Computed values

With HSE06, we obtain for As on Ga's site with added H near the interface of Al2O3 on As-terminated In0.5Ga0.5As(001) (5.5 Å beneath the top (001) surface of In$_{0.5}$Ga$_{0.5}$As, As-terminated, in contact with Al$_2$O$_3$, interface 1) (remark: one site in one model; one charge is only metastable; this method missed its lab check) an energy of the 0/-1 transition level relative to the valence-band edge of In$_{0.5}$Ga$_{0.5}$As of 0.59 eV.
With r²SCAN, we obtain for a Zn atom (bonded to 4 O; 2.47 Å from the defect) at an O vacancy holding one H (charge -1; as H on metal; the missing O was bonded to 3 Ga; nearest metals Ga at 1.7 Å, Ga at 1.8 Å, Ga at 2.2 Å, Zn at 2.9 Å and Ga at 3.1 Å) in a-GaZnO (Ga:Zn = 2:1) (remark: not checked against measurements; a learned potential made the glass; metals trap two of the electrons; without the cell's charged background, about 0.2 eV higher per unit of positive charge; with the core hole its sign may differ) an initial-state ΔBE(Zn 1s) vs. the Zn mean in the defect-free film of -0.14 eV and a Zn 1s BE shift (initial state only, same atom, defective minus pristine) of -0.19 eV.
Calculations on one Ar atom captured by the Mo monovacancy in orthorhombic molybdenum mononitride (Pnma) (6 N and 8 Mo around the argon atom) with PBEsol on rescaled r2SCAN geometries (remark: not checked against measurements; the small cell strains the interstitial, raising its energy) yield a binding energy of interstitial argon to the vacancy excluding ZPE (positive for attraction) of 5.51 eV and a trapping energy of interstitial argon at the vacancy (positive if trapping is favourable, including r2SCAN zero-point energy) of 5.50 eV.
With r2SCAN+rVV10, we obtain for the band of the symmetric C-H stretch of CH2 bonded to C and O (mixed with the symmetric C-H stretch of CH3 bonded to C; one mode per cell) at the reacting site after the step O-H* + SiMe3(OEt) → O-SiMe2(OEt)* + CH4 on amorphous SiO$_2$ with 4.1 OH/nm² (cell area 1.5 nm²) (remark: not checked against measurements; one small patch, and a learned potential made the glass; the product may have lower forms) an out-of-plane IR intensity per cell of 0.4 km/mol.
Calculations on a self-supporting film (orientation (001), thickness 0.57 nm) of tetragonal tantalum phosphide (I4$_1$md) (4 atomic planes, different top and bottom terminations (top: Ta), ordered array of 9 N adatoms per nm² on the upper surface, at 300 K, current flow in the better-conducting in-plane ⟨100⟩ direction) with r²SCAN (remark: not checked against measurements) yield a Sharvin conductance per unit width with E$_F$ shifted by -0.2 eV of 7.78 G₀/nm, a Sharvin conductance per unit width with E$_F$ shifted by -0.1 eV of 8.25 G₀/nm, a Sharvin conductance per unit width with E$_F$ shifted by +0.1 eV of 4.76 G₀/nm and a Sharvin conductance per unit width with E$_F$ shifted by +0.2 eV of 3.92 G₀/nm.
With r2SCAN+rVV10, we obtain for a C atom (in C11H24HfN3; bonded to 3 H and N; one of 6 alike) of reacted HfCp(NMe2)3 (turned into C11H24HfN3 (with H from the slab, on O)) on Ge(100)-(2×1), with one OH and one H on each dimer, and every OH on the same side of the row (coverage 0.78 per nm²) (remark: other products may be lower) an internuclear distance of the carbon-hydrogen bond of 1.10 Å, an internuclear distance of the carbon-nitrogen bond of 1.46 Å and a height relative to the topmost heavy atom of the surface before adsorption of 2.7 Å.
Calculations on the gas-phase reaction Ru(C2H4)(CO)4 → Ru(CO)4 + C2H4 with a collision-limit estimate on r2SCAN-D4//PBE0-D3(BJ) (remark: not checked against measurements) yield an upper-limit estimate of log10(k$_∞$ / s⁻¹) at T = 200 °C of 5.2, an upper-limit estimate of log10(k$_∞$ / s⁻¹) at T = 300 °C of 7.6 and an upper-limit estimate of log10(k$_∞$ / s⁻¹) at T = 400 °C of 9.2.
Calculations on tBuNH2 adsorbed on Si(111), with one H on each top Si atom (coverage 0.87 × 10¹⁴ cm⁻², molecular state) with RPBE-D3//r2SCAN+rVV10 (remark: not checked against measurements) yield an adsorption energy E$_{ads}$ (negative = exothermic) of -0.24 eV.
Calculations on the reaction Ir(EtCp)(cod)* → Ir(EtCp)* + cod* on Ir(111) precovered with 3.7 NH per nm² (1.61 nm² cell, cod: 1,5-cyclooctadiene) with RPBE//rev-vdW-DF2 (remark: the layer has a lower arrangement that the search missed; the search may have missed a lower arrangement of the layer; only an estimate, as no saddle converged; DFT didn't follow the whole path) yield a transition-state energy relative to the gas-phase reactant of 3.61 eV.
Calculations on a near-interface H_i at the GaN(1-100)/Si$_3$N$_4$ interface (5.8 Å into the GaN from interface 2, bonded to 1 Ga + 1 N at charge +1, bonded to 3 Ga at charge -1) with r²SCAN (remark: one site in one model; one charge is only metastable; the H stays a proton, with its electrons on the stack's own atoms; the same calculation in HSE06 missed its lab check) yield an energy of the +1/0 transition level relative to the valence-band edge of GaN of 2.85 eV.
Calculations on the gas-phase addition MoOCl3 + HI → Mo(OH)Cl3I with transition-state theory with Eckart tunneling on ωB97M-V//ωB97X-D3(BJ) (remark: not checked against measurements; may be far slower at low pressure) yield a log10 k at 100 °C (high-pressure limit, k in cm³ molecule⁻¹ s⁻¹) of -22.2, a log10 k at 200 °C (high-pressure limit, k in cm³ molecule⁻¹ s⁻¹) of -20.6, a log10 k at 300 °C (high-pressure limit, k in cm³ molecule⁻¹ s⁻¹) of -19.4 and a log10 k at 400 °C (high-pressure limit, k in cm³ molecule⁻¹ s⁻¹) of -18.6.
With HSE06 ΔSCF on r2SCAN+rVV10 geometries, we obtain for a B atom (bonded to 3 Cl, and to O of the surface) of intact adsorbed BCl3 on a-HfO$_2$ (6.7 F/nm²) (adsorbed at a surface density of 0.84 × 10¹⁴ per cm²) (remark: not checked against measurements; one small patch, and a learned potential made the glass; the surface is metastable, as it has a lower form) a B 1s XPS peak shift in binding energy, referenced to B with 3 bonded Cl neighbours in BCl$_3$ vapour of -1.45 eV.
With optB88-vdW on rev-vdW-DF2 geometries, we obtain for an ordered monolayer of C6H6O (R-OH → RO* + H*, R = phenyl, H* on a surface anion) on unfunctionalized AlN(10-10) (3.24 × 10¹⁴ molecules/cm², 1 per cell) (remark: this kind of calculation missed its lab check; such changes were mostly too negative) a coating-induced vacuum level shift without band bending of -0.85 eV.
Calculations on the band of the symmetric C-H stretch of CH3 bonded to O (one mode per cell) at the reacting site after the step MeOH → OMe* + H* (MeOH dissociates at a bond to H) on p(2×2)-O on Ru(0001) at a quarter monolayer in hcp hollows (cell area 1.0 nm²) with PBEsol (remark: not checked against measurements; the product may have lower forms) yield an out-of-plane IR intensity per cell of 14 km/mol.
With HISS + transition-state theory with a kT/h prefactor, we obtain for a vacant O site near the interface of SiO$_2$ on both polar faces of Al$_{0.25}$Ga$_{0.75}$N (1.0 Å into the amorphous SiO2 from interface 1, the metal face, (0001), of Al0.25Ga0.75N against SiO2, total charge +2, reaction: H in the O vacancy + H on a nearby anion → the vacancy + H2) (remark: one path at one site in one model; the H2 is bound to the site; not checked against measurements) a decadic logarithm of the forward rate constant in 1/s, corrected for zero-point energy, at 125 °C of 1.7 and a decadic logarithm of the forward rate constant in 1/s, corrected for zero-point energy, at 400 °C of 6.5.
With DD-r2SCAN, we obtain for the aluminum–oxygen complex (Al$_{Si}$–O$_{i}$) in 4H-silicon carbide (lowest-energy structure taken separately for each charge) (remark: not checked against measurements) an algebraically smallest eigenvalue of P$_{ij}$, the elastic dipole tensor, in the 0 charge state (positive if the crystal expands) of 12.8 eV, a middle principal value of the elastic dipole tensor P$_{ij}$ at q = 0 (positive = expands the crystal) of 13.0 eV and a highest principal component of the elastic dipole tensor, P$_{max}$ (charge state 0, positive for expansion of the host) of 31.2 eV.
Calculations on the ligand transfer F* + Hhfac → hfac* + HF, which hands hfac to a top Zr atom (originally bonded to 6 F) on β-ZrF4(-111) (1.80 nm² cell) with r2SCAN+rVV10 yield a q$_{Bader}$(Zr, reacting atom) at the TS of 2.90 e, a q$_{Bader}$(F, reacting atom) at the TS of -0.73 e and a q$_{Bader}$(H, reacting atom) at the TS of 0.73 e.
With r2SCAN on HSE06 geometries, we obtain for a rhodium dopant on a gallium site in monoclinic IGZO (P2/m) (Ga and Zn ordered in rows, charge 0, spin 1, about Cs symmetry, nucleus: Rh with 5 O at 2.01 to 2.05 Å, part of the defect and with the most spin) (remark: transition-metal guests' couplings missed their lab check; the orbital term is left out, and may be large) a ¹⁰³Rh isotropic hyperfine coupling constant A$_{iso}$ of 61.6 MHz and an anisotropic ¹⁰³Rh hyperfine constant b (A∥ = a + 2b) of 21.9 MHz.
Calculations on Zn_Hf point defect close to the interface of amorphous HfO$_2$ on amorphous InGaZnO$_4$ (6-coordinated site (all O) in amorphous HfO$_2$, 1.3 Å away from interface 2) with HSE06 (remark: one site in one model) yield a total spin magnetisation in charge state 0 of 0.00 Bohr magnetons, a nearest-neighbor distance of the Zn atom, to O, charge state 0 of 1.954 Å and an IAO charge on the zinc atom (q = 0) of 1.50 e.
With r2SCAN+rVV10//rev-vdW-DF2, we obtain for the SiFI₃ adsorbate on the Co/Si-terminated CoSi₂(110) facet (remark: the same calculation in rev-vdW-DF2 missed its lab check) an E$_{ads}$ (negative if bound) of -1.15 eV and a formation energy (gas-phase reference states: HF, SiH$_4$, HI, H$_2$) of -4.48 eV.
Calculations on the chlorine–yttrium complex (Cl$_{O}$–Y$_{Al}$) in alpha-alumina (R-3c) (lowest-energy structure taken separately for each charge) with HSE06 (remark: the supercell may bias an open shell's anisotropy; not checked against measurements) yield a dE_f/dε_∥ ((001) biaxial strain, tension positive, charge state +2, E$_F$ = E$_{VBM}$) of -538 meV/%, a rate of change of the formation energy with uniaxial-stress tensile strain along [100], q = +2, Fermi energy at the valence band edge, lowest value over orientations of -214 meV/% and a maximum strain derivative of the defect formation energy over orientations, uniaxial tension along [100], charge state +2, Fermi level at the VBM of -139 meV/%.
With r²SCAN, we obtain for palladium in an interstitial position in hexagonal Ta$_2$AlC (P6$_3$/mmc) a local magnetic moment on Pd of 0 Bohr magnetons, a trace of the relaxation volume tensor of 13.4 Å3, a shortest Pd-Al interatomic distance of 2.26 Å and a shortest Pd-Ta interatomic distance of 2.85 Å.
Calculations on polar orthorhombic (Pca21) ZrO2 with Ce on 12.5% of the cation sites ((001) film at -2% biaxial strain, one quasi-random Zr28Ce4O64 cell, lowest unconstrained path found for polarization reversal in 32 formula units) with LDA (remark: not checked against measurements) yield a ferroelectric switching energy barrier of 8.2 meV per formula unit.
With r2SCAN with semicore states, we obtain for an O atom (bonded to 2 In and 2 Ga at 1.87 to 2.59 Å) in amorphous phase of In-Ga-Zn-O with 2:3:1 cation stoichiometry (quenched structure 3, no defects) (remark: such values missed their lab check; a learned potential made the glass) a C_Q(¹⁷O) of 3.87 MHz.